{"compound": "SmSF (1 0 0) surface", "space_group": "P4/nmm", "system": "film thickness 9.6 Å", "method": "GGA-PBEsol", "mean nearest-neighbour (NN) spacing [Å]": 2.507, "separation of the film's two opposite outermost atomic planes [Å]": 9.611, "shortest interatomic contact [Å]": 2.249}
{"compound": "SrScAgTe3 (strontium scandium silver telluride)", "space_group": "P2_1/m", "system": "(1 0 0)-oriented surface, film thickness 16.2 Å", "method": "HSE", "mean nearest-neighbour (NN) spacing [Å]": 2.883, "separation of the film's two opposite outermost atomic planes [Å]": 15.82, "shortest interatomic contact [Å]": 2.688}
{"compound": "intermetallic CrIr3 (3 1 1) surface", "space_group": "Pm-3m", "system": "film thickness 4.6 Å", "method": "r²SCAN", "remark": "doubtful", "mean nearest-neighbour (NN) spacing [Å]": 2.535, "separation of the film's two opposite outermost atomic planes [Å]": 3.468, "shortest interatomic contact [Å]": 2.509}
{"compound": "CsReCl6 (cesium rhenium chloride)", "system": "slab model of the (11-20) surface, thickness: approx. 14 Å, indexing: ordered cell, substitution: F for outermost Cl", "method": "GGA-PBEsol", "mean nearest-neighbour (NN) spacing [Å]": 2.390, "vertical distance between the top and bottom atoms [Å]": 12.25, "dNN between a substituted site and the rest of the film [Å]": 1.893}
{"compound": "Sr2Ni2Sn2N", "space_group": "C2/m", "system": "(010) surface, 4.2 Å film", "method": "r²SCAN", "mean nearest-neighbour (NN) spacing [Å]": 2.170, "separation of the film's two opposite outermost atomic planes [Å]": 2.523, "shortest interatomic contact [Å]": 1.751}
{"compound": "PdFeOTe", "space_group": "P4/nmm", "system": "(100) surface, 5.8 Å film", "method": "GGA-PBEsol", "mean nearest-neighbour (NN) spacing [Å]": 2.276, "separation of the film's two opposite outermost atomic planes [Å]": 3.841, "shortest interatomic contact [Å]": 1.916}
{"compound": "GaTaO4 (gallium tantalum oxide)", "space_group": "C2/m", "system": "(1 1 0)-oriented surface, film thickness 3.6 Å", "method": "HSE", "mean nearest-neighbour (NN) spacing [Å]": 1.826, "separation of the film's two opposite outermost atomic planes [Å]": 2.803, "shortest interatomic contact [Å]": 1.785}
{"compound": "intermetallic MnFe3Ni2 (1 1 0) surface", "space_group": "P4mm", "system": "film thickness 6.0 Å", "method": "GGA-PBEsol", "mean nearest-neighbour (NN) spacing [Å]": 2.387, "separation of the film's two opposite outermost atomic planes [Å]": 4.164, "shortest interatomic contact [Å]": 2.344}
{"compound": "intermetallic CaLaCuGa (1 1 0) surface", "space_group": "F-43m", "system": "film thickness 5.1 Å", "method": "r²SCAN", "mean nearest-neighbour (NN) spacing [Å]": 2.825, "separation of the film's two opposite outermost atomic planes [Å]": 3.461, "shortest interatomic contact [Å]": 2.750}
{"compound": "intermetallic FePt5 (1 0 1) surface", "space_group": "P4/mmm", "system": "film thickness 8.0 Å", "method": "GGA-PBEsol", "mean nearest-neighbour (NN) spacing [Å]": 2.619, "separation of the film's two opposite outermost atomic planes [Å]": 6.822, "shortest interatomic contact [Å]": 2.553}
{"compound": "intermetallic VCo3Ni4 (1 0 0) surface", "space_group": "I4/mmm", "system": "film thickness 6.9 Å", "method": "r²SCAN", "remark": "doubtful", "mean nearest-neighbour (NN) spacing [Å]": 2.400, "separation of the film's two opposite outermost atomic planes [Å]": 5.380, "shortest interatomic contact [Å]": 2.372}
{"compound": "MoSn2O6 (molybdenum tin oxide)", "space_group": "P4_2/mnm", "system": "(0 0 1)-oriented surface, film thickness 9.7 Å", "method": "r²SCAN", "mean nearest-neighbour (NN) spacing [Å]": 1.942, "separation of the film's two opposite outermost atomic planes [Å]": 8.326, "shortest interatomic contact [Å]": 1.739}
{"compound": "intermetallic SrZn2In (11-20) surface", "space_group": "R3m", "system": "film thickness 6.6 Å", "method": "r²SCAN", "mean nearest-neighbour (NN) spacing [Å]": 2.791, "separation of the film's two opposite outermost atomic planes [Å]": 4.604, "shortest interatomic contact [Å]": 2.494}
{"compound": "Hf6MoAl", "space_group": "I4/mmm", "system": "(100) surface, 6.8 Å film", "method": "r²SCAN", "mean nearest-neighbour (NN) spacing [Å]": 2.850, "separation of the film's two opposite outermost atomic planes [Å]": 4.566, "shortest interatomic contact [Å]": 2.729}
{"compound": "intermetallic Ti2In (11-20) surface", "space_group": "P6_3/mmc", "system": "film thickness 9.4 Å", "method": "r²SCAN", "mean nearest-neighbour (NN) spacing [Å]": 2.782, "separation of the film's two opposite outermost atomic planes [Å]": 7.566, "shortest interatomic contact [Å]": 2.721}
{"compound": "scheelite SrWO4 (1 0 1) surface", "system": "film thickness 9.8 Å", "method": "HSE", "mean nearest-neighbour (NN) spacing [Å]": 1.891, "separation of the film's two opposite outermost atomic planes [Å]": 8.703, "shortest interatomic contact [Å]": 1.753}
{"compound": "intermetallic WIr2Al", "system": "slab model of the (110) surface, thickness of about 10 Å, with substitution of the outermost Al by Ni", "method": "GGA-PBEsol", "mean nearest-neighbour (NN) spacing [Å]": 2.567, "vertical distance between the top and bottom atoms [Å]": 8.112, "dNN between a substituted site and the rest of the film [Å]": 2.612}
{"compound": "Zn5S2SeTe2 (1 0 0) surface", "space_group": "I-4m2", "system": "film thickness 4.0 Å", "method": "HSE", "mean nearest-neighbour (NN) spacing [Å]": 2.375, "separation of the film's two opposite outermost atomic planes [Å]": 3.614, "shortest interatomic contact [Å]": 2.248}
{"compound": "Ti3V2C5 (titanium vanadium carbide)", "space_group": "C2/m", "system": "(0 1 0)-oriented surface, film thickness 8.4 Å", "method": "r²SCAN", "mean nearest-neighbour (NN) spacing [Å]": 2.054, "separation of the film's two opposite outermost atomic planes [Å]": 6.443, "shortest interatomic contact [Å]": 1.934}
{"compound": "BiVO4 (bismuth vanadium oxide)", "space_group": "Pbcn", "system": "(0 1 0)-oriented surface, film thickness 11.9 Å", "method": "HSE", "mean nearest-neighbour (NN) spacing [Å]": 1.795, "separation of the film's two opposite outermost atomic planes [Å]": 10.62, "shortest interatomic contact [Å]": 1.630}
{"compound": "beta-NaFeO2-type MgSnN2 (1 0 0) surface", "system": "film thickness 14.8 Å", "method": "HSE", "mean nearest-neighbour (NN) spacing [Å]": 2.024, "separation of the film's two opposite outermost atomic planes [Å]": 12.81, "shortest interatomic contact [Å]": 1.957}
{"compound": "LaZnAsN (11-20) surface", "space_group": "P6_3mc", "system": "film thickness 6.0 Å", "method": "r²SCAN", "mean nearest-neighbour (NN) spacing [Å]": 2.119, "separation of the film's two opposite outermost atomic planes [Å]": 4.201, "shortest interatomic contact [Å]": 1.870}
{"compound": "PbGeTeO6 (11-20) surface", "space_group": "P312", "system": "film thickness 7.7 Å", "method": "HSE", "mean nearest-neighbour (NN) spacing [Å]": 1.897, "separation of the film's two opposite outermost atomic planes [Å]": 7.484, "shortest interatomic contact [Å]": 1.720}
{"compound": "MgZrRuRh", "space_group": "F-43m", "system": "(110) surface, 6.7 Å film", "method": "r²SCAN", "mean nearest-neighbour (NN) spacing [Å]": 2.671, "separation of the film's two opposite outermost atomic planes [Å]": 4.880, "shortest interatomic contact [Å]": 2.645}